First-principles data

* trigonal LiFeO₆Cl (P312): PBE0 magnetic moment per atom 0.22 μB/atom
* tetragonal Ti₄C₃N (P4/mmm): rSCAN (remark: doubtful: it includes the strain energy of another functional's geometry) enthalpy of formation -1.28 eV per atom
* orthorhombic BeCd₄SSe₄ (Imm2): HSE computed minimum direct energy gap 1.773 eV
* trigonal barium calcium tantalate (P3̄m1): PET-MAD-S 1.6+D3(BJ) (machine-learned potential) volume per atom 14.6 Å3/atom
* Pb4Cd2Se5S (C2/m): GGA-PBEsol (remark: doubtful: it relaxed to a cell whose proportions differ from the given one's by over 8%) bulk modulus K 58 GPa
* rhombohedral ZnAlAsTe (R3m): r²SCAN frequency of the lowest Γ-point optical mode (negative values denote imaginary frequencies) 58.31 cm^-1, lattice thermal conductivity at 300 K, averaged over x, y and z 22.84 W/mK, κ_L (⊥ c, 300 K) 24.52 W/mK, lattice thermal conductivity κ_L along c at 300 K 19.49 W/mK, directionally averaged lattice thermal conductivity at 300 K without isotope scattering 23.81 W/mK
* orthorhombic TiCuB (titanium copper boride) (Cmcm): GGA-PBEsol (remark: without LO-TO splitting) highest-frequency Γ mode without LO–TO splitting 875 cm^-1
* rhombohedral Be₂CdZn₂S₅ (beryllium cadmium zinc sulfide) (R3m): r²SCAN ε(0) 8.6